Simulation summary

Task: estimate the DFT (r2SCAN) result for a Ni dopant on a Ce site in ceria (ceric oxide) (space group No. 225) (remark: this charge state isn't settled).
Answer: minimum Ni–O interatomic distance in charge state +1 1.87 angstrom, nickel displacement from the lattice site in the +1 charge state 0.92 angstrom, minimum Ni–O interatomic distance in charge state -1 1.79 angstrom, nickel displacement from the lattice site in the -1 charge state 1.10 angstrom, minimum Ni–O interatomic distance in charge state -2 1.85 angstrom and nickel displacement from the lattice site in the -2 charge state 1.21 angstrom

Task: estimate the hybrid DFT (HSE06) result for a Ni dopant on an Al site in normal spinel magnesium aluminium oxide.
Answer: minimum Ni–O interatomic distance in charge state -2 2.09 angstrom and nickel displacement from the lattice site in the -2 charge state 0.00 angstrom